Computed values

Task: estimate the r2SCAN+rVV10 result for the AgCr2Te4(110) surface (Fd-3m) (terminated by Te over Cr).
Answer: E_vac − E_F 5.5 eV